Computed values

When one impact of a neutral 25 eV Ne atom on rearranged form of amorphous Si3N4 with F and NH (incident along the normal, aimed at a point 0.1 Å from the highest Si atom, on a line that passes 0.69 Å from F 0.6 Å above the top and 0.10 Å from Si 0.8 Å below the top, slab at 0 K) is calculated with r2SCAN molecular dynamics (remark: not checked against measurements; one trajectory, not a mean; a learned potential made the glass), the reflected Ne kinetic energy is 0.81 eV, the final-to-initial energy ratio of scattered Ne is 3.2 %, the θ_out of reflected Ne w.r.t. the surface normal is 9 ° and the angle between the incident and final velocities of the scattered Ne is 171 °.